DFT results

Q: What does HISS give for NpLiNa<sub>3</sub>O<sub>5</sub> [Cm, no. 8]?
A: The calculated VBM–CBM gap is 5.11 eV.